DFT results

* hexagonal Ca3SbBO3 [#194]: DD-RSH-CAM with spin-orbit coupling theoretical energy by which the lowest direct gap exceeds the band gap with the DD-RSH-CAM functional 0.29 eV
* tetragonal AlZn2AgS4 [#121]: DD-RSH-CAM with spin-orbit coupling theoretical energy by which the lowest direct gap exceeds the band gap with the DD-RSH-CAM functional 0.00 eV
* hexagonal Ga2CaP2 [#194]: DD-RSH-CAM with spin-orbit coupling theoretical energy by which the lowest direct gap exceeds the band gap with the DD-RSH-CAM functional 0.77 eV
* InSiAs [Imm2]: DD-RSH-CAM with spin-orbit coupling theoretical energy by which the lowest direct gap exceeds the band gap with the DD-RSH-CAM functional 0.14 eV
* rock-salt SrO [#225]: DD-RSH-CAM with spin-orbit coupling theoretical energy by which the lowest direct gap exceeds the band gap with the DD-RSH-CAM functional 0.07 eV
* rhombohedral BeZn3S4 [#160]: DD-RSH-CAM with spin-orbit coupling theoretical energy by which the lowest direct gap exceeds the band gap with the DD-RSH-CAM functional 0.00 eV
* Be2GeSiN4 [I-4]: DD-RSH-CAM with spin-orbit coupling theoretical energy by which the lowest direct gap exceeds the band gap with the DD-RSH-CAM functional 0.11 eV
* orthorhombic LiSb3O4I2 [#38]: DD-RSH-CAM with spin-orbit coupling theoretical energy by which the lowest direct gap exceeds the band gap with the DD-RSH-CAM functional 0.48 eV
* tetragonal GaInAg2Te4 [#82]: DD-RSH-CAM with spin-orbit coupling theoretical energy by which the lowest direct gap exceeds the band gap with the DD-RSH-CAM functional 0.00 eV
* BaZrTeO6 [P-31c]: DD-RSH-CAM with spin-orbit coupling theoretical energy by which the lowest direct gap exceeds the band gap with the DD-RSH-CAM functional 0.00 eV
* monoclinic YS2 [#14]: DD-RSH-CAM with spin-orbit coupling theoretical energy by which the lowest direct gap exceeds the band gap with the DD-RSH-CAM functional 0.85 eV
* kotoite-type Mg3B2O6: DD-RSH-CAM theoretical energy by which the lowest direct gap exceeds the band gap with the DD-RSH-CAM functional 0.33 eV